{"compound": "SrMg2AuZn", "space_group": "I4mm", "method": "DFT (r2SCAN)", "worst-axis ρ0λ [×10⁻¹⁶ Ω m²]": 13.5}
{"compound": "Zr2Cr4Al3C3 i-MAX phase", "method": "DFT (r2SCAN)", "slope of ln(magnetic moment) vs. ln(volume)": 2.99, "inverse volume compressibility [GPa]": 150}
{"compound": "HfPd6Bi", "space_group": "P4/mmm", "method": "DFT (r2SCAN)", "Bi 6p electron count per atom (filled states)": 3.1, "DOS-weighted average of E − EF over occupied Bi 6p states [eV]": -4.52}
{"compound": "BaNi2Al9", "space_group": "P6/mmm", "method": "DFT (r2SCAN)", "5d-projected local density of states at the Fermi level per eV per barium atom": 0.63, "3d-projected local density of states at the Fermi level per eV per nickel atom": 0.32, "3p-projected local density of states at the Fermi level per eV per aluminum atom": 0.17}
{"compound": "Mg2Ni6B", "space_group": "Fm-3m", "method": "DFT (r2SCAN)", "R at λ = 450 nm [%]": 50, "R at λ = 550 nm [%]": 58, "R at λ = 633 nm [%]": 60, "R at λ = 650 nm [%]": 61}
{"compound": "Rh2MnAl", "space_group": "Fm-3m", "method": "DFT (r2SCAN)", "mean atomic volume [Å³ per atom]": 13.6}
{"compound": "Ca3Pt2Ga3", "space_group": "Cmcm", "method": "DFT (r2SCAN)", "L* value": 76, "CIELAB a*": 0.00, "CIELAB b* (+ yellow, − blue)": 2, "metric chroma C*ab": 2}
{"compound": "CaMgSn", "space_group": "P4/nmm", "method": "DFT (r2SCAN)", "calculated minimum direct energy gap [eV]": 0.17, "calculated Eg (with SOC) [eV]": 0.00}
{"compound": "Au2CuGa", "space_group": "P4/mmm", "method": "DFT (r2SCAN)", "width of the photon-energy range with hyperbolic dispersion [eV]": 0.00, "average imaginary part of the interband relative permittivity (800–2500 nm)": 22}
{"compound": "Y5ScN6", "space_group": "C2/m", "method": "DFT (r2SCAN)", "mean net atomic charge of Y from Bader analysis [e]": 1.96, "mean net atomic charge of Sc from Bader analysis [e]": 1.90, "mean net atomic charge of N from Bader analysis [e]": -1.95}
{"compound": "K4Tl3Br8", "space_group": "C2/m", "method": "r2SCAN+rVV10", "density of states at the Fermi level with spin-orbit coupling [per eV per atom]": 0.50}
{"compound": "LiCu2BP2O8(OH)2", "space_group": "P212121", "method": "r2SCAN+U", "heat of formation [eV per atom]": -1.98}